DFT results

DFT (PBEsol) gives Al3IrRu4Ti2 (space group P4mm) a minimum optical phonon frequency ω_min at the Γ point (imaginary modes negative) of 70.56 cm-1, a ρ_ph(300 K) in the ab plane of 13.27 μΩ cm, a phonon-limited electrical resistivity ρ_c at 300 K of 21.84 μΩ cm, a λ_e-ph of 0.332 and an electron MFP at 300 K of 9.198 nm. DFT (PBEsol) predicts that VGeSb (space group I4mm) has a θ_D from the mean sound velocity of 409.8 K. hybrid DFT (HSE06) gives In2La6NO (space group Fm-3m) a calculated band gap of 0.0 eV. DFT (r2SCAN) gives Zr2Ta (space group I4/mmm) an atomic volume of 22 A^3/atom. DFT (PBEsol) gives AgKBr2 (space group P4/nmm) a formation energy per atom of -1.1 eV per atom. M06-SX predicts that V2YLaO8 (space group I-4m2) (pressure: 12 GPa) has a calculated band gap of 5.2 eV. DFT (PBEsol) gives Sn2CaSrO6 (space group Imm2) an electron effective mass m* of 0.36 m_e. DFT (PBEsol) predicts that Hg3Cd3S4Te2 (space group P3m1) has a Voigt–Reuss–Hill shear modulus of 14.53 GPa, a Young's modulus (Voigt–Reuss–Hill average) of 39.86 GPa, an elastic constant C11 of 72.13 GPa, an elastic constant C12 of 44.61 GPa, an elastic constant C13 of 36.78 GPa and an elastic constant C33 of 84.46 GPa. optB88-vdW+SOC gives Rh3NiGa2 (space group P-3m1) an electronic DOS in a window of about ±0.2 eV centered on the Fermi energy of 0.915 states/eV per atom, a largest local spin magnetic moment μ_spin of 0.562 μB and a maximum absolute site-resolved orbital moment m_orb of 0.069 μB. DFT (PBEsol) predicts that Ni2LaB2 (space group C2/c) has a formation energy per atom of -0.5 eV per atom. RPA@r²SCAN gives V2W (space group Fd-3m) a formation energy per atom of 0.0 eV per atom. hybrid DFT (HSE06) predicts that Cd4BeS5 (space group I-4) has a calculated smallest direct gap of 2.598 eV. DFT (r2SCAN) predicts that Y3PtZn2 (space group P-3m1) has an electron-phonon resistivity at 300 K of 41 μΩ cm. MACE-MPA-0+D3(BJ) (machine-learned potential) predicts that K4Sr4AsPBi2 (space group I4mm) has a Voigt–Reuss–Hill shear modulus of 7.65 GPa, a Young's modulus (Voigt–Reuss–Hill average) of 20.18 GPa, an elastic constant C11 of 32.27 GPa, an elastic constant C12 of 6.78 GPa, an elastic constant C13 of 14.02 GPa and an elastic constant C33 of 35.00 GPa. PET-MAD-S 1.6+D3(BJ) (machine-learned potential) gives CsBrF2 (space group Pnnm) an atomic volume of 27 A^3/atom. hybrid DFT (HSE06) predicts that CaSnO3 (calcium stannate) (space group Imma) has a cell parameter a of 5.640 Å, a b lattice parameter of 7.911 Å, a c-axis lattice parameter of 5.594 Å, a density of 5.503 g/cm3 and an average nearest-neighbour interatomic distance of 2.103 Å. As measured, CaSnO3 (perovskite type, Pnma) has a density of 5.572 g/cm³ (X-ray cell volume). DFT (PBEsol) predicts that Al2NiPt3Y2 (space group P3m1) has a minimum optical phonon frequency ω_min at the Γ point (imaginary modes negative) of 68.72 cm-1, a ρ_ph(300 K) in the ab plane of 17.41 μΩ cm, a phonon-limited electrical resistivity ρ_c at 300 K of 31.03 μΩ cm, a λ_e-ph of 0.361 and an electron MFP at 300 K of 7.579 nm. DFT (r2SCAN) gives Ca4Sr2Te5Se (space group C2/m) (remark: doubtful) an electron effective mass m* of 0.37 m_e. SevenNet-0 (machine-learned potential) gives Au2PtTi (space group Cmcm) (remark: doubtful: it relaxed to a cell whose proportions differ from the given one's by over 8%) a formation energy per atom of -0.5 eV per atom. DFT (r2SCAN) predicts that GaIn4P3As2 (space group R3m) (-1.5% uniaxial deformation along [11-20]) has a calculated smallest direct gap of 0.279 eV. DFT (r2SCAN) gives Al2CTe (space group I-42d) an atomic volume of 19 A^3/atom. MS2 predicts that Al4RhLaSi2 (space group P4/mmm) has a calculated band gap of 0.0 eV. EDIP (force field) predicts that 3C-silicon carbide (+1% biaxial strain parallel to (111)) has an energy relative to the unstrained structure of 3.252 meV/atom and a mean in-plane stress (negative in compression) of 4.959 GPa. MS1 gives AlB2-type zirconium diboride (space group P6/mmm) (+1% biaxial (10-10) strain at constant perpendicular cell length) an electronic DOS in a window of about ±0.2 eV centered on the Fermi energy of 0.102 states/eV per atom, an energy relative to the unstrained structure of 3.733 meV/atom and a mean in-plane stress (negative in compression) of 5.978 GPa. DFT (r2SCAN) gives K4HClBr2 (space group P2/m) a cell parameter a of 7.766 Å, a b lattice parameter of 4.484 Å, a c-axis lattice parameter of 7.791 Å, a density of 2.287 g/cm3, an average nearest-neighbour interatomic distance of 3.111 Å and a conventional unit-cell parameter β of 109.3 °. DFT (PBEsol) predicts that Sn4Cu3 (space group C2/m) has a density of 8.016 g/cm3, an average nearest-neighbour interatomic distance of 2.598 Å, a cell parameter a of 7.364 Å, a b lattice parameter of 4.291 Å, a c-axis lattice parameter of 9.061 Å and a conventional unit-cell parameter β of 105.6 °. DFT (PBEsol) predicts that Ti3Mn2Fe (space group P4/mmm) has a minimum optical phonon frequency ω_min at the Γ point (imaginary modes negative) of 112.0 cm-1. HSE06+D3(BJ) gives Hf2N2AtBr (space group C2/c) a bulk modulus B of 47 GPa. DFT (PBEsol) gives Na6K3AsP2 (space group Immm) an electron effective mass m* of 0.10 m_e. MACE-MPA-0 (machine-learned potential) gives WAu5 (space group Cmmm) a minimum optical phonon frequency ω_min at the Γ point (imaginary modes negative) of 59.84 cm-1. DFT (LDA) predicts that Hf3S2Se3Te (space group P3m1) has a formation energy per atom of -1.4 eV per atom. PBE0-1/3 predicts that ZrNiF6 (space group Fm-3m) (-1.5% biaxial strain parallel to (001)) has a minimum optical phonon frequency ω_min at the Γ point (imaginary modes negative) of -71.84 cm-1.